Calculated properties

LuInN₂ (R-3m) / r2SCAN / D_calc 10.16 g/cm^3 / decomposition energy (negative if stable) 93 meV/atom / cohesive energy of the solid 5.07 eV per atom
LaPd2Pt3 (P6/mmm) / r2SCAN / D_calc 14.01 g/cm^3 / decomposition energy (negative if stable) -10 meV/atom / cohesive energy of the solid 5.64 eV per atom / Fermi-level density of states 0.75 per eV per atom